DFT results

Within r2SCAN+rVV10//rev-vdW-DF2, *CH2C(CH2)O → *CH2C(CH)O + *H over Ir(111) (remark: the same calculation in rev-vdW-DF2 missed its lab check) is found to have a transition-state energy relative to the adsorbed reactant of 1.19 eV. Within HSE06-D3//r2SCAN+rVV10, butanal adsorbed on amorphous Si3N4 with 4.3 NH2 and 4.3 NH per nm² (coverage 0.86 per nm², reacted: its O on 1 Si, 1 of its C on 1 N, inserted into a surface bond, and in the surface 1 Si-N bond opened) (remark: not checked against measurements; one small patch, and a learned potential made the glass; the surface is metastable, as it has a lower form; other products may be lower) is found to have a reactive adsorption energy E_ads vs. gas-phase adsorbate (more negative = stronger binding) of -1.68 eV. Within HSE06 on r2SCAN+rVV10 geometries, wurtzite-structure AlN with 16.7% of its cation sites occupied by Gd ((0001) thin film under +2% biaxial strain, one quasirandom Al40Gd8N48 supercell) (remark: this method missed its lab check; 4f levels left out) is found to have a calculated band gap E_g (counting any defect levels) of 4.31 eV. the gas-phase ligand exchange SiHCl3 + TiCl4 → SiCl4 + TiHCl3 was studied in ωB97X-D3(BJ), where its reacting Si-H bond length in reactant 1 equals 1.47 Å, its MBO of the reacting Si–H bond in reactant 1 equals 0.94, its Si Hirshfeld charge (first reactant) equals 0.35 e, its bond distance d(Ti–Cl) (reactant 2, reacting bond) equals 2.16 Å, its Mayer bond order (MBO) of the reactive Ti–Cl bond in the second reactant equals 1.20 and its Hirshfeld partial charge on the Ti atom of the second reactant equals 0.42 e. Within PBEsol on rescaled r2SCAN geometries, a free-standing 1.17 nm thick (10-10) film of Ru (P63/mmc) (10 atomic layers, both faces Ru-terminated and cut 0.78 Å above the next layer, 300 K, current along [1-210]) (remark: not checked against measurements; functionals differ widely on its moments) is found to have a ballistic conductance per unit width at E − E_F = -0.2 eV of 19.4 G₀/nm, a ballistic conductance per unit width at E − E_F = -0.1 eV of 20.4 G₀/nm, a ballistic conductance per unit width at E − E_F = +0.1 eV of 20.6 G₀/nm and a ballistic conductance per unit width at E − E_F = +0.2 eV of 20.8 G₀/nm. The reaction [C4H8O]H* + Ru(EtCp)2 → [C4H8O]Ru(EtCp)* + EtCpH (Ru(EtCp)2 = bis(ethylcyclopentadienyl)ruthenium) at a full inhibitor layer of butanal (bound by butanal + H* → C4H9O*; 3.0 per nm²), less one molecule per cell, on hydroxylated m-ZrO2(-111) surface (4.5 bridging OH/nm²) (1.33 nm² periodic slab, gas held at 10 Pa) was studied in transition-state theory on optB88-vdW//r2SCAN+rVV10 (remark: not checked against measurements; an unconfirmed saddle; the separated products may be too high; with estimated vibrations), where its base-10 logarithm of the per-site net rate in s⁻¹ at 150 °C, assuming no competing reactions equals -18.0, its base-10 logarithm of the per-site net rate in s⁻¹ at 250 °C, assuming no competing reactions equals -14.3 and its base-10 logarithm of the per-site net rate in s⁻¹ at 350 °C, assuming no competing reactions equals -12.3. a short-circuited SrVO3/PbTiO3/SrVO3 (001) capacitor with a tetragonal P4mm film and VO2-terminated electrodes (17 cation layers, PbO-terminated, cubic perovskite SrVO3 strained to match the film, abrupt interfaces, single domain) was studied in PBEsol with a finer k-mesh on r2SCAN+rVV10 geometries (remark: the same calculation in r2SCAN+rVV10 missed its lab check; carriers spilled into the film in r2SCAN+rVV10, so barriers and fields reflect a pinned band edge, not the interface; includes any change in the interface's bonding), where its change in electron barrier height on polarisation reversal (pointing away from the electrode minus towards it) equals 0.93 eV. Within DFT (r2SCAN), a complex of an interstitial hydrogen atom and oxygen-site nitrogen (H_{i}–N_{O}) in rutile germanium dioxide (#136) (charge 0, atom: N with 1 H at 1.02 Å, 3 Ge at 1.92 to 1.93 Å and 1 O at 2.49 Å, part of the defect) is found to have a ground-state Bader charge of N of -1.50 e. Within ωB97M-V//ωB97X-D3(BJ), gaseous SeMe (name: methylselenium) is found to have a Se 4p weight in the hole orbital created by vertical ionization of 95 % and a hole-orbital RMS radius (vertical ionisation) of 1.5 Å. Within B2GP-PLYP-D3(BJ)//ωB97X-D3(BJ), the gas-phase dissociative ionization e⁻ + As(OEt) → As + OEt⁺ (rearranged) + 2 e⁻ (remark: not checked against measurements) is found to have a thermochemical reaction threshold ΔE(0 K) of 9.03 eV. Within r2SCAN ΔSCF on r2SCAN+rVV10 geometries, a C atom (in a molecule with no bond to the surface; bonded to H and 2 C; one of 5 alike) of intact adsorbed benzaldehyde on OH-terminated α-cristobalite SiO2(101) bearing 4.9 single Si–OH groups per square nanometer (adsorption density 0.61 nm⁻²) (remark: not checked against measurements) is found to have a core-level C 1s binding-energy shift (relative to C bonded to H and 2 C in gaseous benzaldehyde, 1.38 and 1.40 Å from its heavy neighbours) of -0.08 eV, an initial-state part of the C 1s shift (relative to C bonded to H and 2 C in gaseous benzaldehyde, 1.38 and 1.40 Å from its heavy neighbours) of 0.60 eV and a final-state (screening) part of the C 1s shift (relative to C bonded to H and 2 C in gaseous benzaldehyde, 1.38 and 1.40 Å from its heavy neighbours) of -0.68 eV. Within hybrid DFT (HSE06), non-defect Al-O bond near the interface of a-Al2O3 covered by a-HfO2 (0.3 Å into the amorphous Al2O3 from interface 2, total charge 0, reaction: among the atoms of Al-O + H2, a step that breaks H-H and forms Hf-H, Hf-H and O-H) (remark: one path at one site in one model; a more direct path may be much lower; not checked against measurements) is found to have an E_a (forward) of 1.37 eV and a reverse barrier of 0.53 eV.